Computed values

sinoite (Si$_2$N$_2$O), H$_\text{i}$ center, spin magnetic moments of 0 and 1 μB in charge states +1 and 0, respectively
functional: r²SCAN + one-dimensional multiphonon theory with HSE06 coupling
remark: a lower electronic state was found; one charge is never the lowest (negative U); one vibration describes it poorly; from an extrapolated curve; other routes probably dominate; such values missed their lab check badly, and real capture can be far faster
direct multiphonon electron capture cross-section at 300 K, charge state +1: 1.4e-15 cm²